Relaxed structures from a DFT study of Fe on Ga's site at the Ga core of the 90° Shockley partial in GaSb (F-43m)

They can include metastable forms and reference structures, such as a clean host or a free molecule. Learned potentials proposed many of the starting structures, and made any amorphous part.

The defect in the dipole's cell (FeGa287Sb288, net moment 3 μB), relaxed in r2SCAN:
576
Lattice="21.2393 -21.3152 0.0118 23.7565 21.3152 -0.032 0 0 17.3492" pbc="T T T"
Sb 22.113 -18.206 0.013
Ga 24.586 -17.303 0.011
Sb 16.973 -14.636 0.011
Sb 24.482 -14.649 0.008
Ga 19.483 -13.748 0.014
Ga 26.948 -13.716 0.002
Sb 11.887 -11.082 0.023
Sb 19.446 -11.087 0.01
Sb 26.918 -11.076 -0.001
Ga 21.954 -10.205 0.007
Sb 29.43 -7.57 -0.005
Sb 21.988 -7.546 0.008
Ga 24.494 -6.656 0.003
Ga 31.92 -6.708 0.017
Ga 16.988 -6.642 0.002
Ga 9.369 -6.509 0.021
Sb 31.967 -4.056 0.016
Sb 24.614 -3.995 0.003
Sb 9.287 -3.796 0.026
Ga 4.143 -3.098 0.02
Ga 19.655 -3.111 0.001
Ga 27.123 -3.099 -0.006
Sb 20.008 -0.462 0
Ga 1.22 0.451 0.035
Sb 22.856 3.106 -0.003
Sb 38.348 3.065 0.006
Sb 15.505 3.192 -0.003
Ga 17.983 4.034 0
Ga 25.381 4.018 -0.003
Ga 40.844 4.02 -0.01
Sb 33.1 6.613 0.024
Sb 18.059 6.67 0.004
Sb 25.509 6.678 -0.001
Ga 35.63 7.536 -0.004
Ga 20.544 7.556 -0.002
Ga 28.033 7.568 0.003
Sb 13.125 10.169 -0.016
Sb 20.573 10.204 0.002
Sb 28.084 10.239 0
Ga 15.609 11.036 0.026
Ga 23.06 11.106 -0.006
Ga 30.607 11.146 0.013
Sb 23.025 13.762 -0.009
Sb 30.604 13.833 -0.002
Ga 18.055 14.568 -0.014
Ga 25.518 14.659 -0.01
Sb 25.404 17.316 -0.017
Ga 20.401 18.181 -0.016
Sb 3.761 -0.442 0.097
Ga 8.559 0.489 0.064
Ga 33.073 3.917 0.07
Sb 15.584 13.673 0.068
Ga 34.466 -3.264 0.189
Ga 14.929 0.621 0.298
Sb 34.983 -0.684 0.695
Ga 12.634 0.558 1.33
Sb 37.622 -0.658 1.92
Sb 13.229 -3.872 1.969
Sb 11.849 3.091 2.021
Sb 30.628 -11.106 2.144
Ga 13.21 -6.54 2.127
Sb 31.103 -0.499 2.122
Sb 23.728 -0.444 2.15
Ga 26.279 0.461 2.093
Ga 42.507 0.472 2.141
Ga 7.015 4.063 2.131
Ga 14.267 4.095 2.13
Ga 9.414 7.58 2.099
Ga 24.117 18.193 2.15
Sb 18.384 -18.192 2.179
Ga 20.873 -17.292 2.183
Sb 20.75 -14.641 2.178
Sb 28.182 -14.616 2.154
Ga 15.658 -13.79 2.18
Ga 23.242 -13.754 2.175
Sb 15.654 -11.102 2.173
Sb 23.201 -11.099 2.171
Ga 33.127 -10.295 2.16
Ga 18.179 -10.206 2.182
Ga 25.69 -10.203 2.172
Ga 10.628 -10.137 2.191
Sb 33.116 -7.668 2.165
Sb 25.717 -7.551 2.17
Sb 18.217 -7.535 2.187
Sb 10.659 -7.435 2.182
Ga 20.744 -6.659 2.179
Ga 28.212 -6.678 2.162
Sb 5.45 -3.952 2.2
Sb 20.87 -3.996 2.183
Sb 28.305 -4.02 2.163
Ga 38.004 -3.273 2.168
Ga 30.799 -3.158 2.187
Ga 15.838 -3.087 2.152
Ga 23.395 -3.094 2.168
Ga 7.957 -3.005 2.218
Sb 16.39 -0.456 2.229
Ga 18.88 0.437 2.194
Ga 5.073 0.465 2.248
Sb 4.582 3.106 2.17
Sb 19.144 3.093 2.171
Sb 26.637 3.109 2.152
Ga 36.933 3.865 2.167
Ga 21.641 3.997 2.168
Ga 29.207 3.973 2.16
Sb 36.885 6.576 2.157
Sb 14.337 6.716 2.166
Sb 21.763 6.653 2.166
Sb 29.298 6.65 2.163
Ga 16.833 7.536 2.173
Ga 31.842 7.519 2.204
Ga 24.262 7.564 2.166
Sb 16.848 10.173 2.189
Sb 24.309 10.224 2.165
Sb 31.876 10.218 2.179
Ga 19.325 11.075 2.171
Ga 26.815 11.124 2.165
Sb 19.289 13.724 2.17
Sb 26.797 13.787 2.16
Ga 21.763 14.631 2.161
Ga 29.307 14.7 2.167
Sb 21.649 17.285 2.151
Sb 23.768 20.852 2.159
Ga 35.59 -6.82 2.276
Sb 34.286 3.012 2.292
Sb 35.562 -4.189 2.376
Sb 7.662 -0.342 2.405
Ga 33.548 0.445 2.611
Sb 12.68 -0.412 3.88
Ga 12.105 -3.02 4.211
Sb 41.222 -0.466 4.245
Ga 29.872 0.449 4.242
Ga 38.649 0.453 4.202
Ga 10.67 4.094 4.217
Sb 10.655 6.724 4.25
Sb 16.969 -14.65 4.344
Sb 24.477 -14.654 4.344
Ga 19.481 -13.761 4.345
Ga 26.954 -13.764 4.339
Sb 19.449 -11.101 4.343
Sb 26.906 -11.12 4.336
Ga 29.389 -10.259 4.32
Ga 14.403 -10.165 4.34
Ga 21.957 -10.215 4.341
Sb 21.993 -7.557 4.339
Sb 29.385 -7.626 4.329
Sb 14.429 -7.48 4.321
Ga 31.884 -6.854 4.333
Ga 24.494 -6.657 4.336
Sb 31.884 -4.236 4.33
Sb 24.612 -4.001 4.331
Ga 27.116 -3.11 4.328
Sb 27.384 -0.454 4.303
Ga 1.243 0.46 4.328
Sb 15.436 3.088 4.279
Sb 22.866 3.103 4.332
Sb 38.315 3.098 4.32
Sb 8.198 3.232 4.326
Ga 17.921 3.977 4.332
Ga 25.392 4.007 4.323
Ga 40.839 4.006 4.308
Sb 18.034 6.631 4.34
Sb 25.515 6.672 4.328
Ga 20.523 7.528 4.332
Ga 35.628 7.518 4.335
Ga 13.127 7.585 4.332
Ga 28.038 7.567 4.327
Sb 13.12 10.21 4.339
Sb 20.562 10.181 4.333
Sb 28.091 10.24 4.328
Ga 23.048 11.092 4.333
Ga 30.614 11.154 4.338
Sb 23.015 13.748 4.33
Sb 30.627 13.843 4.329
Ga 18.054 14.591 4.347
Ga 25.507 14.644 4.326
Sb 25.383 17.299 4.321
Ga 20.407 18.198 4.315
Sb 22.122 -18.203 4.35
Ga 24.596 -17.302 4.353
Sb 11.884 -11.096 4.354
Ga 16.971 -6.614 4.36
Ga 9.396 -6.485 4.355
Sb 39.216 -4.076 4.363
Sb 17.062 -3.944 4.363
Sb 9.415 -3.776 4.351
Ga 4.11 -3.112 4.356
Ga 19.628 -3.091 4.35
Sb 3.75 -0.454 4.351
Sb 19.982 -0.443 4.414
Ga 15.159 0.418 4.385
Ga 22.532 0.453 4.355
Sb 30.433 3.066 4.357
Sb 33.092 6.601 4.405
Ga 15.62 11.024 4.365
Sb 15.604 13.652 4.407
Ga 34.292 -3.291 4.542
Ga 33.054 3.903 4.466
Ga 8.781 0.663 4.676
Sb 33.803 -0.696 5.065
Ga 11.066 0.637 5.68
Sb 31.151 -0.671 6.262
Sb 37.663 -0.504 6.435
Ga 42.487 0.456 6.419
Sb 11.817 3.126 6.366
Ga 9.426 7.565 6.44
Sb 18.355 -18.205 6.514
Ga 20.853 -17.308 6.517
Sb 20.738 -14.653 6.517
Sb 28.184 -14.612 6.521
Ga 23.233 -13.767 6.515
Ga 15.706 -13.745 6.515
Sb 15.68 -11.078 6.503
Sb 23.191 -11.112 6.513
Sb 30.633 -11.112 6.486
Ga 33.12 -10.261 6.519
Ga 10.626 -10.161 6.524
Ga 18.201 -10.2 6.511
Ga 25.68 -10.219 6.503
Sb 25.701 -7.571 6.506
Sb 33.112 -7.633 6.529
Sb 10.637 -7.466 6.523
Sb 18.241 -7.54 6.508
Ga 20.762 -6.659 6.509
Ga 28.195 -6.716 6.502
Ga 13.179 -6.56 6.501
Sb 28.258 -4.072 6.503
Sb 5.431 -3.999 6.51
Sb 20.887 -4.002 6.502
Sb 13.221 -3.871 6.49
Ga 30.745 -3.274 6.479
Ga 37.961 -3.171 6.51
Ga 7.93 -3.051 6.503
Ga 23.41 -3.1 6.503
Sb 23.749 -0.452 6.512
Ga 26.257 0.477 6.492
Sb 4.59 3.115 6.51
Sb 19.123 3.085 6.506
Sb 26.615 3.121 6.503
Ga 14.3 3.994 6.462
Ga 21.633 3.985 6.497
Ga 29.166 4.008 6.496
Ga 37.036 3.994 6.527
Ga 7.034 4.069 6.521
Sb 14.329 6.644 6.482
Sb 21.755 6.645 6.501
Sb 29.28 6.672 6.506
Sb 36.949 6.662 6.503
Ga 16.815 7.518 6.509
Ga 24.258 7.546 6.497
Ga 31.817 7.551 6.542
Sb 16.844 10.16 6.532
Sb 24.302 10.206 6.499
Sb 31.862 10.231 6.516
Ga 19.326 11.054 6.503
Ga 26.807 11.098 6.498
Sb 19.301 13.7 6.5
Sb 26.779 13.76 6.494
Ga 21.765 14.641 6.496
Ga 29.284 14.657 6.492
Sb 21.654 17.299 6.489
Ga 24.125 18.206 6.489
Sb 23.794 20.867 6.462
Ga 35.598 -6.808 6.58
Sb 35.567 -4.176 6.649
Ga 15.818 -3.021 6.551
Sb 7.332 -0.435 6.601
Ga 18.676 0.443 6.579
Ga 4.853 0.454 6.555
Sb 34.517 3.064 6.636
Sb 16.076 -0.36 6.731
Ga 35.236 0.49 6.946
Sb 11.067 -0.421 8.192
Ga 30.136 0.451 8.544
Sb 14.451 -7.517 8.649
Ga 11.717 -3.012 8.559
Sb 27.551 -0.457 8.594
Sb 41.382 -0.468 8.626
Ga 38.899 0.438 8.555
Sb 30.471 3.094 8.637
Ga 10.683 4.079 8.552
Sb 10.649 6.705 8.607
Ga 13.133 7.548 8.647
Sb 22.114 -18.207 8.686
Ga 24.589 -17.308 8.684
Sb 24.485 -14.652 8.682
Sb 16.973 -14.64 8.689
Ga 19.484 -13.752 8.688
Ga 26.951 -13.716 8.675
Sb 11.883 -11.089 8.699
Sb 19.448 -11.091 8.686
Sb 26.92 -11.076 8.674
Ga 14.409 -10.193 8.673
Ga 21.956 -10.207 8.681
Ga 29.415 -10.22 8.657
Sb 29.431 -7.573 8.672
Sb 21.993 -7.548 8.682
Ga 24.498 -6.656 8.677
Ga 31.921 -6.708 8.691
Ga 9.31 -6.619 8.695
Ga 16.991 -6.649 8.677
Sb 31.967 -4.056 8.691
Sb 39.206 -4.104 8.655
Sb 9.214 -3.955 8.696
Sb 17.112 -3.989 8.668
Sb 24.619 -3.995 8.675
Ga 4.149 -3.103 8.693
Ga 19.661 -3.112 8.674
Ga 27.127 -3.099 8.668
Sb 20.01 -0.464 8.675
Ga 1.221 0.45 8.706
Ga 8.596 0.428 8.74
Ga 22.522 0.455 8.658
Sb 8.264 3.106 8.655
Sb 22.852 3.103 8.671
Sb 38.345 3.066 8.681
Sb 15.516 3.224 8.672
Ga 33.071 3.915 8.745
Ga 17.993 4.049 8.674
Ga 25.376 4.011 8.671
Ga 40.843 4.017 8.666
Sb 33.097 6.609 8.699
Sb 18.066 6.682 8.679
Sb 25.499 6.668 8.673
Ga 35.628 7.531 8.671
Ga 20.549 7.562 8.672
Ga 28.021 7.551 8.677
Sb 13.127 10.176 8.657
Sb 20.575 10.208 8.677
Sb 28.064 10.214 8.674
Ga 15.61 11.041 8.699
Ga 23.061 11.107 8.668
Ga 30.582 11.103 8.688
Sb 15.586 13.678 8.742
Sb 23.025 13.763 8.666
Sb 30.559 13.772 8.672
Ga 18.056 14.571 8.66
Ga 25.516 14.657 8.664
Sb 25.409 17.314 8.657
Ga 20.4 18.182 8.659
Sb 3.761 -0.449 8.765
Ga 34.466 -3.264 8.864
Ga 14.953 0.662 9.005
Sb 34.983 -0.683 9.371
Ga 12.661 0.652 9.997
Sb 37.621 -0.657 10.595
Sb 13.234 -3.859 10.686
Sb 11.879 3.142 10.691
Sb 28.185 -14.621 10.824
Ga 23.242 -13.754 10.846
Sb 23.202 -11.1 10.846
Sb 30.631 -11.113 10.823
Ga 33.128 -10.295 10.834
Ga 25.691 -10.202 10.846
Sb 33.116 -7.668 10.84
Sb 25.719 -7.551 10.845
Ga 28.214 -6.678 10.837
Ga 13.183 -6.546 10.778
Sb 28.306 -4.02 10.839
Ga 38.004 -3.273 10.843
Ga 15.867 -3.054 10.818
Ga 23.401 -3.095 10.839
Sb 31.103 -0.498 10.797
Sb 23.731 -0.444 10.824
Ga 26.28 0.461 10.767
Ga 42.508 0.471 10.815
Sb 4.587 3.101 10.84
Sb 19.147 3.098 10.845
Sb 26.635 3.107 10.827
Ga 36.931 3.865 10.844
Ga 21.642 3.999 10.844
Ga 29.205 3.971 10.836
Ga 7.021 4.058 10.786
Ga 14.288 4.138 10.807
Sb 29.296 6.646 10.838
Sb 36.883 6.576 10.834
Sb 14.352 6.748 10.842
Sb 21.762 6.654 10.841
Ga 9.419 7.572 10.776
Ga 16.847 7.555 10.849
Ga 24.26 7.562 10.842
Sb 24.305 10.221 10.841
Ga 19.332 11.084 10.846
Ga 26.81 11.118 10.841
Sb 19.293 13.73 10.845
Sb 26.79 13.78 10.837
Ga 21.766 14.634 10.837
Ga 29.298 14.685 10.845
Sb 21.65 17.287 10.825
Ga 24.118 18.194 10.822
Sb 23.769 20.852 10.831
Sb 18.383 -18.194 10.854
Ga 20.873 -17.293 10.855
Sb 20.75 -14.642 10.852
Ga 15.658 -13.792 10.857
Sb 15.654 -11.105 10.851
Ga 10.626 -10.151 10.872
Ga 18.18 -10.211 10.855
Sb 10.64 -7.455 10.862
Sb 18.222 -7.54 10.86
Ga 20.748 -6.66 10.851
Sb 5.457 -3.966 10.872
Sb 20.879 -3.998 10.853
Ga 30.799 -3.158 10.863
Ga 7.971 -3.031 10.915
Sb 16.41 -0.437 10.914
Ga 18.901 0.442 10.876
Ga 5.068 0.458 10.914
Ga 31.841 7.513 10.882
Sb 16.856 10.187 10.863
Sb 31.871 10.208 10.856
Ga 35.59 -6.82 10.951
Sb 34.285 3.013 10.968
Sb 35.561 -4.188 11.052
Sb 7.652 -0.367 11.064
Ga 33.548 0.446 11.287
Sb 12.665 -0.386 12.533
Ga 12.116 -2.992 12.936
Sb 41.223 -0.466 12.92
Ga 29.872 0.449 12.918
Ga 38.65 0.452 12.877
Sb 15.438 3.093 12.95
Ga 10.671 4.074 12.895
Sb 10.659 6.71 12.933
Sb 22.12 -18.203 13.022
Ga 24.594 -17.301 13.018
Sb 16.97 -14.65 13.019
Sb 24.477 -14.653 13.015
Ga 19.482 -13.761 13.018
Ga 26.954 -13.764 13.006
Sb 11.886 -11.091 13.036
Sb 19.449 -11.101 13.018
Sb 26.906 -11.12 13.009
Ga 29.391 -10.26 12.995
Ga 21.957 -10.215 13.014
Ga 14.4 -10.149 13.008
Sb 21.993 -7.557 13.014
Sb 29.385 -7.627 13.005
Sb 14.423 -7.456 12.985
Ga 31.885 -6.855 13.009
Ga 24.494 -6.657 13.011
Ga 16.972 -6.611 13.023
Ga 9.398 -6.478 13.042
Sb 31.883 -4.237 13.006
Sb 39.216 -4.076 13.037
Sb 24.612 -4.001 13.007
Sb 17.075 -3.943 13.026
Ga 4.111 -3.114 13.024
Ga 19.638 -3.09 13.015
Ga 27.116 -3.109 13.003
Sb 3.747 -0.456 13.019
Sb 27.384 -0.453 12.978
Ga 1.24 0.46 13.001
Ga 22.542 0.454 13.031
Sb 22.868 3.105 13.008
Sb 30.434 3.067 13.033
Sb 38.316 3.097 12.996
Sb 8.19 3.232 12.989
Ga 17.923 3.98 13.008
Ga 25.393 4.008 12.999
Ga 40.84 4.006 12.983
Sb 18.036 6.633 13.015
Sb 25.516 6.673 13.003
Ga 20.525 7.53 13.009
Ga 35.629 7.521 13.015
Ga 13.128 7.586 13.01
Ga 28.039 7.568 13.002
Sb 13.119 10.211 13.016
Sb 20.562 10.182 13.009
Sb 28.092 10.241 13.004
Ga 15.62 11.023 13.041
Ga 23.048 11.093 13.01
Ga 30.615 11.157 13.014
Sb 23.015 13.749 13.006
Sb 30.629 13.845 13.007
Ga 18.054 14.591 13.023
Ga 25.507 14.643 13.004
Sb 25.383 17.299 12.993
Ga 20.408 18.198 12.989
Sb 9.423 -3.769 13.051
Sb 19.995 -0.443 13.092
Ga 15.147 0.424 13.06
Ga 33.055 3.905 13.143
Sb 33.093 6.603 13.083
Sb 15.604 13.651 13.082
Ga 34.292 -3.291 13.218
Ga 8.73 0.657 13.33
Sb 33.802 -0.697 13.741
Ga 11.014 0.627 14.313
Sb 31.151 -0.671 14.937
Sb 37.663 -0.505 15.11
Ga 42.488 0.455 15.095
Sb 11.817 3.101 15.056
Ga 14.302 3.982 15.138
Ga 9.427 7.559 15.115
Sb 23.795 20.868 15.137
Sb 18.357 -18.205 15.188
Ga 20.854 -17.307 15.191
Sb 20.737 -14.651 15.192
Sb 28.179 -14.606 15.192
Ga 23.233 -13.766 15.188
Ga 15.705 -13.738 15.187
Sb 15.678 -11.067 15.172
Sb 23.19 -11.111 15.187
Sb 30.633 -11.115 15.161
Ga 33.119 -10.263 15.196
Ga 18.2 -10.194 15.183
Ga 25.679 -10.219 15.176
Ga 10.631 -10.137 15.205
Sb 25.699 -7.57 15.181
Sb 33.111 -7.635 15.206
Sb 18.235 -7.534 15.179
Sb 10.66 -7.433 15.204
Ga 20.758 -6.657 15.181
Ga 28.193 -6.715 15.176
Ga 13.196 -6.502 15.167
Sb 28.256 -4.071 15.179
Sb 5.421 -3.989 15.184
Sb 20.884 -4 15.177
Sb 13.227 -3.812 15.222
Ga 30.744 -3.273 15.154
Ga 37.962 -3.172 15.185
Ga 23.408 -3.1 15.178
Ga 7.918 -3.04 15.202
Ga 15.815 -3.044 15.204
Sb 23.752 -0.451 15.19
Ga 18.677 0.444 15.25
Ga 4.834 0.463 15.227
Ga 26.259 0.479 15.169
Sb 4.578 3.121 15.18
Sb 19.124 3.085 15.18
Sb 26.618 3.124 15.178
Ga 21.634 3.986 15.173
Ga 29.168 4.012 15.172
Ga 37.038 3.994 15.202
Ga 7.022 4.078 15.18
Sb 14.325 6.636 15.158
Sb 21.758 6.647 15.177
Sb 29.285 6.678 15.181
Sb 36.951 6.663 15.179
Ga 16.813 7.511 15.185
Ga 24.261 7.549 15.173
Ga 31.821 7.56 15.219
Sb 16.841 10.155 15.207
Sb 24.305 10.209 15.175
Sb 31.87 10.246 15.192
Ga 19.324 11.051 15.178
Ga 26.812 11.104 15.174
Sb 19.299 13.698 15.175
Sb 26.785 13.765 15.171
Ga 21.763 14.64 15.172
Ga 29.292 14.669 15.171
Sb 21.654 17.299 15.163
Ga 24.125 18.206 15.162
Ga 35.598 -6.81 15.256
Sb 35.568 -4.178 15.325
Sb 7.308 -0.424 15.277
Sb 34.519 3.065 15.312
Sb 16.084 -0.381 15.388
Ga 35.237 0.49 15.621
Sb 10.971 -0.455 16.826
Ga 38.9 0.437 17.229
Ga 30.137 0.452 17.219
Ga 10.686 4.068 17.235
Ga 14.411 -10.179 17.344
Ga 29.413 -10.217 17.329
Sb 14.449 -7.503 17.319
Sb 39.207 -4.106 17.329
Sb 17.108 -3.983 17.342
Fe 11.789 -2.926 17.265
Sb 27.552 -0.457 17.27
Sb 41.382 -0.468 17.301
Ga 22.521 0.458 17.333
Sb 8.244 3.147 17.327
Sb 30.473 3.096 17.312
Sb 10.645 6.699 17.285
Ga 13.131 7.539 17.323
